orthorhombic Nb₂Mo₃Si₁₀ (#69), neutral antisite Si on the Mo sublattice (site 1 of 2), periodic cell with 45 atoms | HSE | density of states within about 0.4 eV of the Fermi energy 0.167 states/eV per atom
(010)-oriented orthorhombic Cs₂PdBi₂ surface (#63), 22.7 Å thick film | r²SCAN | ionization potential 2.43 eV
monoclinic W₂Ru₃Ir₃ (#6), neutral missing W atom (site 1 of 2), periodic cell with 32 atoms | HSEsol | density of states within about 0.4 eV of the Fermi energy 0.533 states/eV per atom
tetragonal La₂MnRh₄Ge₃ (#115), neutral missing La atom, 30-atom supercell, referenced to the pure elements | r²SCAN (remark: not the ground state) | defect formation enthalpy ΔHf 4.20 eV
monoclinic LaTaO₄ (#15) | DD-RSH-CAM | calculated bandgap energy 6.71 eV
orthorhombic MoIr₂Rh (#63), Cu at the Rh position, 1 of 8 replaced | GGA-PBEsol | density of states within about 0.4 eV of the Fermi energy 0.702 states/eV per atom
(110)-oriented cubic NbMnFeAl surface (#216), 6.2 Å thick film | GGA-PBEsol | surface formation energy 2.59 J m⁻²
C11b Cr₂Al, Ti at the Cr position, 1 of 18 replaced | PET-OMat-S (machine-learned potential) | energy of substitution 0.04 eV